First-principles data

Compound; System; Theory; Remark; Result
H3PO4-assisted hydrolysis of the Si–N bond in the silicon nitride cluster model Si(NH2)2(OH)-NHSiH3 in aqueous solution; microsolvated by 3 extra waters, 1 mol/L etchant, associative route; ωB97M-V/C-PCM//B3LYP-D4; this method missed its lab check; "ΔG_TS4 relative to the sum of the isolated reactants (H transfer, T = 25 °C) -25.5 kJ mol⁻¹; G_rel of the 4th intermediate (adduct, 25 °C, separated reactants as reference) -42.2 kJ mol⁻¹; ΔG(TS5, Si-O breaking) at 25 °C relative to separated reactants -13.8 kJ mol⁻¹; free-energy difference at 25 °C (fifth intermediate, an adduct, minus separated reactants) -42.3 kJ mol⁻¹; INT6 adduct free energy at 25 °C referenced to infinitely separated reactants 12.6 kJ mol⁻¹; Gibbs free energy of intermediate 7 (adduct) relative to the separated reactants at 25 °C -19.3 kJ mol⁻¹"
the aqueous cleavage of the Si-N bond of Si(NH2)2(OH)-NHSiH3 (a cluster model of silicon nitride) by NH3; 3 further explicit waters, etchant at 1 mol/L, associative path; ωB97M-V/C-PCM//B3LYP-D4; this method missed its lab check; "G(TS4) − G(separated reactants) for Si-N cleavage at 25 °C 96.3 kJ mol⁻¹; relative free energy of the product complex (PC) at 25 °C, with the sum of the isolated reactants set to zero 29.7 kJ mol⁻¹"
reaction GeF3-GeH3 + HF2⁻ (Ge-Ge cleavage, aqueous, Ge cluster model); microsolvated by 3 extra waters, 1 mol/L etchant, associative route; ωB97M-V/C-PCM//B3LYP-D4; this method missed its lab check; "Gibbs free energy change at 25 °C from the separated reactants to transition state 4 (in which 2 H transfers occur) 116.6 kJ mol⁻¹; relative free energy of the product complex (PC) at 25 °C, with the sum of the isolated reactants set to zero -19.3 kJ mol⁻¹"
Al-O cleavage reaction in the wet etch of Al silicate by aqueous HF2⁻ (model cluster Al(OH)2(H2O)-OSi(OH)3); extra explicit waters: 3, etchant: 1 M, path: new group binds to the metal first; DLPNO-CCSD(T)/CBS//B3LYP-D4 plus ωB97M-V/SMD solvation; "this method missed its lab check; in ωB97M-V/SMD it lies below a neighboring minimum, so is no barrier from that side; includes the metal's uptake of water; the metal may hold too few waters; forms with a further bridge, which can be much lower, were left out"; G(TS4) − G(separated reactants) for Al-O cleavage at 25 °C -48.4 kJ mol⁻¹
aqueous cleavage of the Si-N bond of Si(NH2)3-NHSiH3 (a cluster model of silicon nitride) by acetic acid; microsolvated by 3 extra waters, 1 mol/L etchant, associative route; ωB97M-V/C-PCM//B3LYP-D4; "this method missed its lab check; in ωB97M-V/SMD it lies below a neighboring minimum, so is no barrier from that side"; "ΔG_TS4 relative to the sum of the isolated reactants (H transfer, T = 25 °C) 44.5 kJ mol⁻¹; TS5 Gibbs free energy w.r.t. reactants at infinite separation (H transfer, 25 °C) 43.7 kJ mol⁻¹"
aqueous reaction SiF3-NHSiH3 + HF + HCl (Si–N cleavage, silicon nitride cluster model); associative route in 1 M pre-associated etchant with 3 extra explicit solvent waters; LC-ωPBE-D3(BJ)/SMD//B3LYP-D4; this method missed its lab check; "Gibbs free energy of TS4 (Si–N cleavage and H transfer) relative to the separated reactants at 25 °C 19.1 kJ mol⁻¹; relative free energy of the product complex (PC) at 25 °C, with the sum of the isolated reactants set to zero -58.5 kJ mol⁻¹"
NH4⁺-assisted Ta–O cleavage by aqueous HF2⁻ in the TaO(OH)2-OTaO(OH)2 model of Ta2O5; explicit solvation by 3 extra waters, 1 molar etchant in preassociated form, bond from metal to entering group formed first; r2SCAN-D4/SMD//B3LYP-D4; "this method missed its lab check; no saddle was found, so a constrained structure stands in for it; in ωB97M-V/SMD it lies below a neighboring minimum, so is no barrier from that side; includes the metal's uptake of water; the metal may hold too few waters; forms with a further bridge, which can be much lower, were left out"; G(TS4) − G(separated reactants) for Ta-O cleavage at 25 °C -90.3 kJ mol⁻¹
rupture of the Si–N linkage upon H2F3⁻ attack on SiF3–N(SiH3)2 (a molecular model of silicon nitride) in aqueous media; microsolvated by 3 extra waters, 1 mol/L etchant, associative route; ωB97M-V/C-PCM//B3LYP-D4; "this method missed its lab check; no saddle was found, so a constrained structure stands in for it"; G(TS4) − G(separated reactants) for Si-N cleavage at 25 °C -40.0 kJ mol⁻¹
Si–Si scission by aqueous NH4⁺/HF2⁻ in Si(SiH3)F2-SiH3 (Si cluster model); associative route in 1 M pre-associated etchant with 3 extra explicit solvent waters; r2SCAN-D4/SMD//B3LYP-D4; "this method missed its lab check; in ωB97M-V/SMD it lies below a neighboring minimum, so is no barrier from that side"; Gibbs free energy change at 25 °C from the separated reactants to transition state 4 (in which 2 H transfers occur) 24.8 kJ mol⁻¹
the aqueous cleavage of the Si-O bond of SiF3-OB(OH)3⁻ (a cluster model of borosilicate glass) by H3PO4; 3 further explicit waters, etchant at 1 mol/L, associative path; ωB97M-V/SMD//B3LYP-D4; "this method missed its lab check; in ωB97M-V/SMD it lies below a neighboring minimum, so is no barrier from that side"; Gibbs free energy change at 25 °C from the separated reactants to transition state 4 (in which 2 H transfers occur) 5.0 kJ mol⁻¹
acid hydrolysis of the Si–C bond in Si(CH2SiH3)2(OH)-CH2SiH3 (a cluster model of SiC or SiCO) by H3O⁺ in aqueous solution; 1 M etchant, +3 explicit H2O, dissociative route; PBE0-D3(BJ)/SMD//B3LYP-D4; "this method missed its lab check; no saddle was found, so a constrained structure stands in for it; in ωB97M-V/SMD it lies below a neighboring minimum, so is no barrier from that side; probably too high, as the hydronium must stay beside the bond"; Gibbs energy of the fourth transition state relative to the separated reactants (Si-O forms and H transfer, 25 °C) 109.0 kJ/mol
hydrolytic cleavage of the germanium–oxygen bond of the GeO2 model compound Ge(OH)F2-OGe(OH)3 by H3O⁺ in aqueous acid; microsolvated by 3 extra waters, 1 mol/L etchant, associative route; ωB97M-V/SMD//B3LYP-D4; "this method missed its lab check; probably too high, as the hydronium must stay beside the bond"; "Gibbs free energy of TS4 (Ge–O cleavage and H transfer) relative to the separated reactants at 25 °C 46.7 kJ mol⁻¹; relative free energy of the product complex (PC) at 25 °C, with the sum of the isolated reactants set to zero 30.2 kJ mol⁻¹"